r2SCAN meta-GGA predicts that a (111) slab of Fe2TiSi (space group Fm-3m) (Ti termination above Fe) has a work function Φ of 3.30 eV.

HSE06 hybrid DFT predicts that a (101) slab of C24H18CuN2O8 (space group P-1) (NH (out of C5O2NH4) termination above C (out of C3OH), H (out of OH2) and C, from the bulk band edges) has an ionization energy of 5.72 eV.